Relaxed structures from a DFT study of Zn on Hf's site near the interface of amorphous HfO2 on amorphous InGa3Zn2O8

They can include metastable forms and reference structures, such as a clean host or a free molecule. Learned potentials proposed many of the starting structures, and made any amorphous part.

A periodic cell (Ga30Hf39In10O160Zn21, charge +4), relaxed in r2SCAN:
260
Lattice="11 0 0 0 11 0 0 0 25.96" pbc="T T T"
O 6.312 8.343 0.011
Ga 0.844 4.812 0.227
O 0.58 1.312 0.385
Ga 1.808 9.327 0.548
O 4.524 5.707 0.723
O 4.29 10.972 0.654
O 0.477 8.066 0.849
O 3.451 8.432 0.894
Zn 4.739 1.882 0.974
O 10.258 5.817 0.979
In 9.694 2.414 1.089
O 7.629 9.933 1.339
Zn 7.229 0.819 1.722
O 1.844 5.505 1.68
O 7.192 5.856 1.687
Zn 7.09 7.939 1.767
In 9.814 9.786 1.8
O 1.073 10.363 1.925
Ga 1.401 1.297 2.114
O 6.223 2.592 2.145
Zn 5.727 4.556 2.082
Ga 4.51 9.756 2.076
O 3.158 2.028 2.171
Ga 0.536 6.763 2.281
O 8.978 7.795 2.307
O 9.307 0.808 2.436
O 0.592 3.054 2.374
Ga 8.908 5.572 2.524
In 3.494 6.754 2.46
O 8.856 3.688 2.554
Zn 2.65 3.84 2.706
O 5.264 8.073 2.83
O 5.795 0.062 2.984
O 1.742 7.858 3.143
O 4.275 4.88 3.373
O 3.382 10.161 3.475
O 10.595 5.801 3.568
Zn 4.062 1.01 3.693
Zn 7.558 2.806 3.67
Ga 1.528 9.668 3.712
Ga 0.207 4.078 3.908
O 10.332 9.609 3.941
O 1.189 0.755 4.032
O 8.167 6.039 4.258
In 10.102 0.773 4.468
In 9.07 7.938 4.484
Ga 6.765 10.649 4.484
O 1.943 4.288 4.567
Ga 5.484 7.867 4.691
O 7.122 8.885 4.691
O 3.514 6.911 4.837
O 8.036 1.001 4.888
O 10.28 2.941 5.011
O 6.641 3.506 5.171
Ga 3.522 5.064 5.173
O 3.69 1.972 5.256
Ga 7.241 5.173 5.548
O 1.679 9.361 5.574
O 5.894 6.397 5.689
O 5.905 0.293 5.979
In 1.912 1.195 6.002
Ga 2.813 8.053 6.085
Zn 5.059 2.873 6.198
O 4.629 8.706 6.319
O 9.77 7.897 6.435
O 10.834 0.295 6.487
Ga 7.512 1.173 6.737
Zn 0.074 9.285 6.662
Ga 10.472 3.375 6.782
O 4.1 4.512 6.854
Ga 4.794 10.39 7.101
O 10.615 5.133 7.198
O 8 5.183 7.246
O 1.051 2.574 7.342
O 3.107 0.061 7.39
Zn 5.682 7.218 7.38
O 9.077 2.315 7.52
O 6.317 2.324 7.633
Ga 9.216 6.572 7.579
O 2.118 7.41 7.655
O 8.337 10.781 7.719
Ga 9.982 0.623 8.128
Zn 1.028 5.847 8.175
O 7.417 7.622 8.21
O 0.538 9.79 8.586
O 5.818 10.429 8.632
In 7.73 3.638 8.686
Ga 4.267 4.675 8.789
Ga 7.537 9.411 8.773
O 4.622 6.679 8.894
Ga 2.288 10.368 8.89
Zn 1.835 2.592 9.015
O 10.324 6.844 9.149
Zn 5.563 1.541 9.21
O 3.872 2.83 9.16
Ga 2.923 7.406 9.39
O 2.457 5.449 9.521
O 3.547 9.188 9.543
O 6.053 4.639 9.586
O 10.102 1.007 9.921
Ga 10.851 8.657 9.916
O 9.073 9.223 9.893
O 2.062 0.767 10.023
O 7.247 2 10.136
In 6.443 6.67 10.133
O 8.887 4.22 10.353
O 6.57 8.891 10.492
Ga 9.671 5.853 10.619
O 1.443 7.792 10.574
Ga 4.977 9.894 10.574
O 4.939 0.731 10.781
O 1.347 3.175 10.783
Ga 8.542 0.946 10.953
Zn 0.579 0.342 11.145
In 3.403 2.092 11.216
O 8.28 6.867 11.174
Ga 1.973 4.926 11.347
Ga 8.193 8.763 11.563
Zn 7.426 3.487 11.675
O 3.659 4.147 11.655
O 0.07 5.286 11.665
O 0.085 9.544 11.759
O 5.261 6.739 11.878
In 10.552 3.124 12.025
O 8.437 10.542 12.108
O 8.724 2.213 12.275
O 4.6 9.451 12.347
Ga 4.889 5.11 12.531
Ga 1.136 8.099 12.474
O 2.136 6.364 12.816
O 0.176 1.193 12.858
O 3.056 1.06 12.958
O 6.282 4.038 13.047
Zn 5.792 8.146 13.138
O 7.685 8.267 13.303
O 1.328 3.689 13.416
O 10.613 7.397 13.389
Zn 9.933 10.585 13.356
Zn 3.537 10.279 13.617
O 9.756 4.198 13.832
Hf 0.281 5.522 13.859
O 2.142 8.688 14.015
Hf 1.703 1.911 14.144
O 4.313 5.308 14.343
Zn 8.992 7.556 14.558
Hf 3.162 6.97 14.676
O 5.572 2.017 14.917
O 4.927 7.997 14.888
O 8.57 10.814 14.892
Zn 7.084 0.91 14.959
O 0.006 10.45 14.995
Hf 5.633 4.021 15.113
O 5.733 10.565 15.34
O 1.648 5.737 15.367
O 2.877 10.87 15.359
O 8.399 2.259 15.469
O 3.069 2.617 15.581
O 7.21 5.125 15.629
O 10.03 6.026 15.591
O 0.548 1.868 15.836
Hf 9.03 4.194 15.759
Hf 9.832 0.847 16.149
O 7.929 7.959 16.123
Hf 1.407 9.471 16.094
Hf 4.365 0.993 16.238
Hf 6.096 8.833 16.461
O 2.649 7.783 16.555
O 10.911 8.107 16.752
O 10.887 4.062 16.941
O 5.353 3.996 17.106
Hf 0.623 6.213 17.074
Hf 1.749 2.987 17.195
O 5.389 7.192 17.538
O 5.85 1.206 17.636
O 10 10.402 17.57
O 8.396 4.317 17.719
Hf 6.77 5.616 17.836
Hf 9.058 8.522 17.774
O 2.029 10.214 17.805
O 9.437 1.839 17.929
O 4.796 9.735 17.888
O 7.369 9.694 17.928
O 3.383 1.874 17.959
O 2.089 4.835 18.02
Hf 3.587 8.096 18.419
O 0.919 1.868 18.682
O 8.149 6.875 18.686
Hf 5.21 2.847 18.842
Hf 10.005 3.641 18.875
O 10.678 5.743 18.86
O 1.587 7.511 18.963
Hf 10 0.452 19.305
Hf 6.331 10.95 19.257
Hf 2.565 0.492 19.367
O 6.002 4.776 19.468
O 10.079 8.412 19.563
O 3.776 6.469 19.686
O 6.847 2.08 19.819
Hf 1.72 5.621 19.928
O 4.546 0.919 20.021
O 3.145 9.422 20.073
O 8.29 10.799 20.142
O 8.749 4.534 20.213
O 0.702 10.773 20.195
O 4.098 3.438 20.442
O 0.619 3.954 20.366
Hf 9.419 6.495 20.417
O 9.73 2.124 20.523
Hf 0.902 8.759 20.534
O 6.077 9.72 20.947
O 2.277 1.62 21.166
Hf 4.708 5.303 21.191
Hf 7.613 3.206 21.306
O 0.368 6.775 21.264
O 8.023 7.664 21.326
Hf 0.474 2.329 21.554
O 2.629 5.579 21.75
Hf 8.057 9.609 21.816
Hf 4.303 9.02 21.863
O 10.222 9.453 21.947
Hf 4.138 1.988 22.004
O 6.606 4.858 21.994
O 5.264 7.158 22.025
O 2.237 8.409 22.16
O 9.108 5.631 22.403
O 6.17 2.131 22.508
O 4.142 10.935 22.509
O 4.199 3.969 22.907
Hf 7.196 6.628 22.919
O 8.642 2.803 23.004
Hf 1.582 6.735 23.095
O 0.368 0.928 23.24
O 0.425 3.484 23.161
O 7.205 8.657 23.521
O 8.624 10.752 23.495
Hf 10.625 10.137 23.75
Hf 9.592 4.382 23.942
O 3.131 1.704 24.024
O 0.281 8.178 23.982
O 4.274 8.905 24.009
Hf 7.046 2.161 24.403
O 3.081 6.347 24.413
O 0.291 5.774 24.55
O 5.785 5.941 24.459
Hf 3.88 10.847 24.549
O 6.024 0.281 24.645
Hf 1.226 2.163 24.665
O 8.509 6.409 24.67
Hf 4.093 4.459 24.808
O 1.889 10.268 24.947
Hf 7.461 9.95 25.13
O 8.01 3.834 25.173
Hf 4.616 7.435 25.336
O 5.384 2.98 25.4
Hf 10.157 7.33 25.414
O 10.642 3.477 25.547
O 2.299 3.796 25.494
O 9.547 9.386 25.52
Zn 7.149 5.426 25.797
O 8.123 1.179 25.917

A periodic cell (Ga30Hf39In10O160Zn21), relaxed in r2SCAN:
260
Lattice="11 0 0 0 11 0 0 0 25.96" pbc="T T T"
O 6.264 8.372 0.012
Ga 0.844 4.82 0.214
O 0.61 1.319 0.374
Ga 1.803 9.335 0.545
O 4.502 5.723 0.734
O 4.263 10.972 0.659
O 0.516 8.04 0.816
O 3.439 8.437 0.911
Zn 4.755 1.872 0.98
O 10.257 5.811 0.962
In 9.707 2.426 1.085
O 7.679 9.942 1.326
Zn 7.266 0.836 1.709
O 1.825 5.502 1.684
O 7.171 5.851 1.709
Zn 7.076 7.954 1.784
In 9.782 9.799 1.81
O 1.042 10.355 1.922
Ga 1.399 1.292 2.111
O 6.208 2.603 2.143
Zn 5.709 4.555 2.078
Ga 4.501 9.757 2.083
O 3.154 2.021 2.169
Ga 0.502 6.767 2.271
O 9.036 7.773 2.317
O 9.343 0.839 2.446
O 0.591 3.042 2.364
Ga 8.889 5.585 2.521
In 3.466 6.754 2.464
O 8.877 3.701 2.557
Zn 2.64 3.832 2.701
O 5.24 8.067 2.847
O 5.769 0.044 2.976
O 1.705 7.846 3.158
O 4.251 4.884 3.375
O 3.35 10.155 3.469
Zn 7.54 2.831 3.632
O 10.583 5.792 3.565
Zn 4.057 1.002 3.693
Ga 1.508 9.66 3.711
Ga 0.183 4.07 3.88
O 1.188 0.757 4.035
O 10.322 9.629 3.963
O 8.161 6.048 4.268
In 10.101 0.787 4.47
In 9.082 7.935 4.474
Ga 6.763 10.645 4.452
O 1.911 4.278 4.565
Ga 5.482 7.862 4.694
O 7.125 8.882 4.68
O 3.5 6.898 4.845
O 8.031 0.993 4.881
O 10.274 2.943 5.012
O 6.623 3.527 5.133
O 3.687 1.985 5.246
Ga 3.487 5.048 5.162
Ga 7.235 5.174 5.546
O 1.663 9.348 5.575
O 5.9 6.41 5.706
O 5.896 0.276 5.949
In 1.918 1.222 5.997
Ga 2.799 8.044 6.082
Zn 5.059 2.886 6.188
O 4.616 8.701 6.308
O 9.765 7.898 6.435
O 10.845 0.308 6.496
Ga 7.494 1.157 6.721
Zn 0.063 9.296 6.669
Ga 10.468 3.39 6.778
O 4.085 4.525 6.843
Ga 4.793 10.386 7.086
O 10.616 5.148 7.187
O 8.008 5.168 7.238
O 1.052 2.598 7.336
O 3.103 0.055 7.377
Zn 5.671 7.226 7.394
O 9.085 2.321 7.513
O 6.325 2.318 7.594
Ga 9.197 6.579 7.586
O 2.115 7.407 7.658
O 8.345 10.776 7.696
Ga 9.97 0.644 8.124
Zn 1.01 5.857 8.195
O 7.423 7.612 8.203
O 0.55 9.774 8.585
O 5.836 10.392 8.588
In 7.708 3.62 8.685
Ga 4.249 4.674 8.781
Ga 7.531 9.411 8.771
O 4.609 6.691 8.9
Ga 2.292 10.371 8.888
Zn 1.827 2.611 9.017
O 3.845 2.848 9.138
O 10.322 6.842 9.147
Zn 5.569 1.511 9.187
Ga 2.914 7.411 9.397
O 6.036 4.652 9.546
O 2.445 5.452 9.523
O 3.545 9.191 9.546
O 10.103 1.004 9.914
Ga 10.848 8.668 9.93
O 9.069 9.221 9.88
O 2.047 0.774 10.007
O 7.258 2.006 10.108
In 6.442 6.664 10.145
O 8.869 4.242 10.334
O 6.562 8.889 10.482
Ga 9.664 5.859 10.626
O 1.441 7.785 10.575
Ga 4.963 9.882 10.623
O 4.914 0.706 10.755
O 1.327 3.179 10.786
Ga 8.534 0.975 10.955
Zn 0.576 0.35 11.148
In 3.417 2.083 11.191
O 8.28 6.88 11.172
Ga 1.965 4.922 11.354
O 3.651 4.139 11.647
Ga 8.179 8.784 11.567
Zn 7.458 3.491 11.689
O 0.065 5.294 11.668
O 0.091 9.545 11.748
O 5.276 6.713 11.884
In 10.565 3.122 12.062
O 8.42 10.565 12.092
O 8.751 2.216 12.289
O 4.585 9.404 12.363
Ga 4.887 5.092 12.524
Ga 1.136 8.103 12.48
O 2.137 6.361 12.812
O 0.208 1.184 12.87
O 3.072 1.086 12.95
O 6.279 4.025 13.042
Zn 5.804 8.135 13.171
O 7.69 8.315 13.309
O 1.321 3.691 13.431
O 10.612 7.4 13.384
Zn 9.932 10.623 13.359
Zn 3.55 10.281 13.618
O 9.743 4.229 13.819
Hf 0.278 5.534 13.868
O 2.137 8.675 14.029
Hf 1.731 1.907 14.155
O 4.294 5.284 14.33
Zn 8.993 7.583 14.549
Hf 3.175 6.969 14.68
Zn 7.104 0.891 14.936
O 5.584 2.018 14.898
O 4.933 7.957 14.916
O 8.594 10.789 14.906
O 0.046 10.447 15.012
Hf 5.619 4.009 15.108
O 1.655 5.738 15.372
O 5.72 10.551 15.41
O 2.887 10.896 15.361
O 8.455 2.258 15.47
O 3.083 2.647 15.584
O 7.2 5.111 15.617
O 10.048 6.02 15.603
O 0.568 1.865 15.844
Hf 9.027 4.193 15.757
Hf 9.847 0.829 16.145
O 7.927 7.936 16.134
Hf 1.433 9.473 16.095
Hf 4.394 1.002 16.223
Hf 6.102 8.825 16.477
O 2.674 7.773 16.564
O 10.93 8.106 16.761
O 10.892 4.049 16.952
O 5.354 3.979 17.104
Hf 0.619 6.204 17.075
Hf 1.755 2.981 17.199
O 5.859 1.202 17.647
O 5.397 7.173 17.551
O 10.001 10.387 17.579
O 8.397 4.306 17.709
Hf 6.777 5.604 17.835
Hf 9.067 8.502 17.769
O 2.047 10.194 17.821
O 9.446 1.822 17.941
O 7.388 9.679 17.94
O 3.395 1.868 17.956
O 2.095 4.834 18.02
O 4.828 9.705 17.956
Hf 3.599 8.076 18.435
O 0.945 1.843 18.683
O 8.156 6.856 18.69
Hf 5.218 2.84 18.847
Hf 9.992 3.634 18.876
O 10.678 5.74 18.867
O 1.587 7.51 18.97
Hf 9.995 0.433 19.31
Hf 6.327 10.932 19.253
Hf 2.575 0.481 19.36
O 6.013 4.763 19.468
O 10.075 8.405 19.567
O 3.774 6.459 19.692
O 6.854 2.083 19.819
Hf 1.723 5.624 19.931
O 4.554 0.919 20.023
O 3.146 9.418 20.088
O 8.78 4.515 20.235
O 0.706 10.767 20.202
O 8.282 10.797 20.151
O 0.641 3.938 20.349
O 4.105 3.434 20.448
Hf 9.406 6.478 20.435
O 9.752 2.105 20.519
Hf 0.899 8.752 20.529
O 6.07 9.718 20.952
O 2.294 1.603 21.173
Hf 4.698 5.308 21.196
Hf 7.601 3.226 21.301
O 0.36 6.77 21.263
O 8.002 7.661 21.319
Hf 0.493 2.321 21.536
O 2.607 5.567 21.755
Hf 8.046 9.601 21.825
Hf 4.299 9.018 21.871
O 10.211 9.453 21.938
Hf 4.157 1.992 22.011
O 6.602 4.871 21.999
O 5.248 7.16 22.03
O 2.231 8.409 22.159
O 6.183 2.118 22.509
O 9.103 5.681 22.452
O 4.16 10.938 22.519
O 4.205 3.962 22.912
Hf 7.207 6.641 22.945
O 8.655 2.805 22.982
O 0.43 3.482 23.141
Hf 1.587 6.728 23.089
O 0.374 0.928 23.236
O 7.184 8.669 23.515
O 8.626 10.746 23.496
Hf 10.618 10.138 23.742
Hf 9.602 4.389 23.907
O 3.137 1.701 24.028
O 0.273 8.179 23.959
O 4.251 8.904 24.012
Hf 7.071 2.178 24.407
O 3.073 6.346 24.409
O 0.285 5.774 24.535
O 5.771 5.942 24.469
Hf 3.889 10.845 24.556
O 6.034 0.288 24.68
Hf 1.232 2.168 24.658
O 8.473 6.5 24.722
Hf 4.108 4.463 24.797
O 1.895 10.265 24.942
O 7.998 3.893 25.11
Hf 7.464 9.945 25.16
O 5.391 2.985 25.404
Hf 10.161 7.34 25.407
Hf 4.614 7.438 25.353
O 10.644 3.48 25.531
O 2.3 3.805 25.482
O 9.572 9.396 25.511
Zn 7.162 5.461 25.816
O 8.175 1.243 25.883

A periodic cell (Ga30Hf39In10O160Zn21, charge -1, net moment 1 μB), relaxed in r2SCAN:
260
Lattice="11 0 0 0 11 0 0 0 25.96" pbc="T T T"
O 6.255 8.381 0.022
Ga 0.843 4.822 0.203
O 0.607 1.319 0.376
Ga 1.797 9.338 0.553
O 4.265 10.975 0.671
O 4.497 5.727 0.751
O 0.491 8.062 0.833
O 3.431 8.44 0.921
Zn 4.758 1.876 0.984
O 10.255 5.817 0.96
In 9.709 2.432 1.085
O 7.681 9.949 1.326
Zn 7.267 0.842 1.704
O 1.818 5.511 1.676
O 7.167 5.85 1.717
Zn 7.074 7.96 1.784
In 9.779 9.801 1.81
O 1.042 10.363 1.932
Ga 1.394 1.295 2.113
O 6.211 2.609 2.144
Zn 5.702 4.559 2.088
Ga 4.5 9.761 2.092
O 3.15 2.024 2.172
Ga 0.495 6.771 2.269
O 9.021 7.774 2.335
O 0.588 3.045 2.364
O 9.342 0.846 2.454
Ga 8.88 5.602 2.536
In 3.46 6.762 2.466
O 8.891 3.714 2.567
Zn 2.624 3.838 2.694
O 5.241 8.074 2.853
O 5.765 0.051 2.98
O 1.696 7.851 3.162
O 4.232 4.891 3.375
O 3.344 10.156 3.478
Zn 7.546 2.841 3.632
O 10.577 5.802 3.566
Zn 4.046 1.002 3.7
Ga 1.497 9.667 3.717
Ga 0.158 4.073 3.872
O 1.173 0.766 4.044
O 10.31 9.64 3.968
O 8.163 6.056 4.294
In 10.086 0.794 4.486
In 9.077 7.946 4.491
Ga 6.766 10.668 4.458
O 1.887 4.294 4.553
Ga 5.486 7.876 4.698
O 7.124 8.904 4.689
O 3.495 6.914 4.846
O 8.018 1.031 4.888
O 10.266 2.956 5.024
O 6.586 3.573 5.086
Ga 3.455 5.066 5.149
O 3.656 1.997 5.24
Ga 7.233 5.182 5.579
O 1.64 9.353 5.578
O 5.909 6.437 5.726
O 5.875 0.308 5.934
In 1.891 1.245 6.007
Zn 5.035 2.921 6.146
Ga 2.797 8.066 6.079
O 4.609 8.725 6.292
O 9.77 7.905 6.449
O 10.836 0.33 6.525
Ga 7.459 1.202 6.738
Zn 0.05 9.321 6.696
Ga 10.449 3.423 6.789
O 4.044 4.549 6.824
Ga 4.785 10.411 7.068
O 10.611 5.181 7.199
O 1.044 2.64 7.339
O 8.007 5.152 7.27
O 3.086 0.049 7.37
Zn 5.681 7.273 7.402
O 6.276 2.383 7.548
O 9.067 2.357 7.515
Ga 9.17 6.59 7.598
O 8.329 10.774 7.635
O 2.119 7.453 7.669
Ga 9.905 0.693 8.131
Zn 1.007 5.908 8.18
O 7.447 7.632 8.202
O 0.558 9.757 8.611
O 5.808 10.381 8.571
Ga 4.243 4.701 8.741
In 7.683 3.613 8.792
Ga 7.515 9.448 8.757
O 4.604 6.744 8.887
Ga 2.298 10.371 8.892
Zn 1.863 2.615 9.001
O 3.842 2.877 9.14
Zn 5.5 1.58 9.158
O 10.296 6.874 9.169
Ga 2.922 7.447 9.409
O 5.997 4.692 9.486
O 2.456 5.482 9.497
O 3.524 9.222 9.648
O 7.306 1.797 9.821
O 10.069 1.009 9.924
Ga 10.811 8.662 9.933
O 9.038 9.292 9.912
O 2.042 0.795 9.979
In 6.444 6.654 10.14
O 8.813 4.318 10.41
O 6.537 8.87 10.445
O 1.427 7.782 10.586
Ga 4.991 9.929 10.645
O 4.881 0.754 10.731
Ga 9.663 5.896 10.667
O 1.386 3.201 10.785
Zn 0.551 0.294 11.047
Ga 8.46 1.063 10.97
O 8.269 6.924 11.223
In 3.371 2.075 11.264
Ga 1.986 4.98 11.3
Ga 8.116 8.827 11.554
O 3.619 4.123 11.68
O 0.089 5.271 11.651
O 5.213 6.676 11.841
O 0.024 9.519 11.751
In 10.67 3.055 12.027
O 8.205 10.653 12.137
O 8.81 2.284 12.25
Zn 7.956 3.974 12.398
Ga 4.875 5.056 12.543
Ga 1.126 8.085 12.481
O 4.841 9.549 12.45
O 0.239 1.119 12.752
O 2.092 6.311 12.809
O 3.028 1.037 12.993
O 6.277 4.106 13.16
Zn 5.735 7.973 13.184
O 7.607 8.46 13.338
Zn 10.057 10.596 13.303
O 10.617 7.417 13.405
O 9.386 4.612 13.637
Zn 3.594 10.249 13.637
O 1.002 3.513 13.667
Hf 0.234 5.489 13.858
O 2.201 8.671 13.948
Zn 7.162 10.45 13.945
Hf 1.621 1.612 14.305
O 4.2 5.241 14.311
Zn 9.015 7.66 14.52
Hf 3.151 6.94 14.68
O 8.85 10.566 14.839
O 5.606 2.042 14.926
O 4.955 7.832 14.942
O 0.356 10.72 14.929
Hf 5.503 3.956 15.168
O 8.871 2.388 15.288
O 5.772 10.405 15.307
O 1.65 5.734 15.359
O 2.969 10.855 15.404
O 3.045 2.6 15.566
O 10.113 5.989 15.619
O 7.104 5.078 15.714
Hf 8.979 4.259 15.763
Hf 9.805 0.867 16.09
O 0.62 1.802 16.084
O 7.944 7.916 16.108
Hf 4.573 0.963 16.154
Hf 1.461 9.505 16.155
Hf 6.098 8.755 16.508
O 2.694 7.794 16.56
O 10.957 8.117 16.713
O 10.93 4.052 16.982
Hf 0.642 6.187 17.069
Hf 1.826 2.978 17.218
O 5.284 3.971 17.187
O 10.035 10.368 17.548
O 5.394 7.124 17.588
O 5.902 1.165 17.674
O 8.4 4.273 17.724
Hf 9.095 8.492 17.744
O 9.431 1.796 17.944
Hf 6.764 5.552 17.864
O 7.404 9.637 17.94
O 2.05 10.162 17.88
O 3.432 1.828 17.954
O 2.129 4.868 18.029
O 4.85 9.67 17.954
Hf 3.609 8.06 18.454
O 8.17 6.836 18.675
O 0.979 1.866 18.777
Hf 5.213 2.789 18.873
Hf 10.02 3.607 18.855
O 10.696 5.742 18.875
O 1.604 7.511 18.982
Hf 10.015 0.411 19.28
Hf 6.357 10.902 19.251
Hf 2.595 0.494 19.371
O 6.055 4.697 19.533
O 10.09 8.399 19.554
O 3.793 6.447 19.717
O 6.868 2.045 19.843
Hf 1.731 5.621 19.936
O 4.573 0.902 20.044
O 3.18 9.402 20.104
O 8.306 10.767 20.139
O 8.815 4.503 20.244
O 0.717 10.759 20.221
O 0.651 3.945 20.373
Hf 9.415 6.471 20.42
O 9.762 2.08 20.51
O 4.094 3.417 20.466
Hf 0.911 8.75 20.528
O 6.084 9.702 20.958
O 2.319 1.564 21.209
Hf 4.706 5.289 21.212
Hf 7.602 3.233 21.278
O 0.364 6.774 21.272
O 8.01 7.653 21.323
Hf 0.511 2.294 21.498
O 2.613 5.563 21.77
Hf 8.056 9.594 21.82
Hf 4.315 9.011 21.876
O 10.214 9.436 21.945
Hf 4.171 1.98 22.026
O 6.61 4.869 22.034
O 5.253 7.15 22.045
O 2.239 8.412 22.168
O 6.188 2.117 22.52
O 9.11 5.687 22.471
O 4.188 10.928 22.54
O 4.209 3.955 22.927
O 8.654 2.794 22.966
Hf 7.211 6.642 22.952
O 0.433 3.452 23.129
Hf 1.594 6.732 23.086
O 0.381 0.914 23.236
O 7.166 8.68 23.509
O 8.627 10.742 23.496
Hf 10.618 10.135 23.739
Hf 9.626 4.358 23.873
O 3.146 1.693 24.044
O 0.289 8.184 23.974
O 4.245 8.896 24.026
Hf 7.078 2.189 24.403
O 3.07 6.342 24.424
O 0.284 5.77 24.526
O 5.769 5.941 24.487
Hf 3.897 10.838 24.568
O 6.043 0.295 24.699
Hf 1.235 2.157 24.651
O 8.449 6.56 24.741
Hf 4.11 4.464 24.805
O 1.901 10.271 24.955
O 8.011 3.91 25.087
Hf 7.466 9.94 25.153
O 5.4 2.993 25.414
Hf 10.162 7.336 25.402
Hf 4.613 7.434 25.361
O 10.649 3.48 25.528
O 2.301 3.8 25.485
O 9.571 9.399 25.512
Zn 7.18 5.465 25.819
O 8.186 1.264 25.887
